| compound | symmetry | system | functional | remark | result | lab value |
|---|---|---|---|---|---|---|
| TaNbTc₂ | - | (110) film, approximately 9 Å thick, with Ti on the outermost Ta sites | rev-vdW-DF2 | - | theoretical band gap 0.0 eV | - |
| trigonal Na₂PdC₂ | P3̄m1, No. 164 | P incorporated on the C sublattice, on 1 of 12 sublattice sites | DFT (r2SCAN) | doubtful | substitution energy 0.7 eV | - |
| Ru2FeSn | Fm-3m | (110) surface, 6.5 Å film | DFT (r2SCAN) | doubtful | work function 4.5 eV | - |
| orthorhombic Mg₆SiSnGe | Imm2, No. 44 | - | PBE+D3(BJ) | - | shear modulus (Hill average) 43.12 GPa; Young's modulus (Hill average) 102.7 GPa; highest zone-centre vibration of the computed cell 316.9 cm⁻¹; Poisson's ratio (Hill average) 0.190; longitudinal speed of sound in a polycrystal 6.130 km/s; transverse speed of sound in a polycrystal 3.791 km/s | - |
| orthorhombic TiNbAl₆ | Cmmm, No. 65 | - | DFT (PBEsol) | - | energy of formation -0.4 eV/atom | - |
| monoclinic TaNb₂N₃ | Cm, No. 8 | W incorporated on the Ta sublattice (site 1 of 2), W doping level: 16.7% | DFT (PBE) | - | theoretical widest gap near the Fermi level 0.514 eV; theoretical gap between filled and empty levels 0.000 eV | - |
| tetragonal Mg₃F₂Br₄ | I4/mmm, No. 139 | (100)-oriented surface, thickness t = 15.4 Å | WC | - | ionization energy 7.2 eV | - |
| sperrylite (platinum diarsenide) | - | Pd incorporated on the Pt sublattice, on 1 of 8 sublattice sites | LAK | - | theoretical gap between filled and empty levels 0.191 eV | - |
| B3 aluminium arsenide | - | (110)-oriented surface, thickness t = 22.3 Å | PBEsol+D3(BJ)-ATM | - | electron affinity 4.5 eV | AlAs (zincblende, F-43m): electron affinity 3.5 eV (298 K) |
| orthorhombic WMoN₂ | Imm2, No. 44 | - | DFT (LDA) | - | density of states within about 0.2 eV of the Fermi level 0.521 states/eV per atom; mean Fermi velocity 5.883 10⁵ m/s | - |
| trigonal TiSnS₂Se₂ | P3m1, No. 156 | Sb incorporated on the Ti sublattice, on 1 of 4 sublattice sites | r2SCAN+D3(BJ) | - | lattice constant a 3.674 Å; lattice constant c 12.01 Å; mean distance from the doped site to its 6 nearest neighbours 2.638 Å; change in volume per atom 3.074 % | - |
| NbO2 | C2/m | (100) surface, 18.4 Å film | DFT (r2SCAN) | - | mean distance to the nearest neighbour 1.920 Å; distance between the film's outermost nuclei 18.06 Å; shortest distance between two atoms 1.778 Å | - |
| rhombohedral MgZnSn₂O₆ | R3, No. 146 | neutral antisite Sn on the Zn sublattice, 40-site supercell | DFT (PBEsol) | - | largest shift of a host atom 0.240 Å | - |
| nickel monosilicide (NiSi) | - | (010) film, approximately 8 Å thick, with Pt on the outermost Ni sites | DFT (PBE) | - | density of states within about 0.2 eV of the Fermi level 0.216 states/eV per atom | - |
| tetragonal Hf₂CN | P4/mmm, No. 123 | - | SevenNet-0 (machine-learned potential) | - | bulk modulus 256 GPa | - |
| defect chalcopyrite CdAl2Te4 | I-4 | Zn substituting for Al (site 2 of 2), 1 in 10 | hybrid DFT (HSE06) | doubtful | net spin moment of the cell 1 μB | - |
| monoclinic Mg₄Zn₄Te₇Se | Pm, No. 6 | - | DFT (PBE) | - | mean electron mass 0.14 m_e | - |
| face-centered tetragonal indium metal | - | (001)-oriented surface, thickness t = 18.0 Å | DFT (PBEsol) | - | mean distance to the nearest neighbour 3.278 Å; distance between the film's outermost nuclei 15.82 Å | - |
| Co4HfZrGe4 | Cmmm | - | DFT (PBE) | - | energy of formation -0.4 eV/atom | - |
| rhombohedral Zn₂NCl | R3m, No. 160 | sheet, 1 ML | PBE+D3(BJ) | doubtful | ionization energy 4.0 eV | - |
| monoclinic GaAlN₂ | Cm, No. 8 | - | DFT (PBE) | - | lattice constant a 11.65 Å; lattice constant b 3.173 Å; lattice constant c 5.490 Å; density 4.626 g/cm³; mean distance to the nearest neighbour 1.918 Å; mean distance from Ga to its 4 nearest neighbours 1.964 Å | - |
| GeSb2Se2Te2 | R3m | - | PBE+D2 | doubtful: it includes the strain energy of another functional's geometry | energy of formation -0.1 eV/atom | - |
| cubic cadmium monosulfide | F4̄3m, No. 216 | (110)-oriented surface, thickness t = 12.4 Å | DFT (PBEsol) | - | surface energy 0.4 J/m2 | - |
| trigonal Si₂CGe | P3m1, No. 156 | (112̄0)-oriented surface, thickness t = 6.8 Å | DFT (PBEsol) | - | surface energy 0.5 J/m2 | - |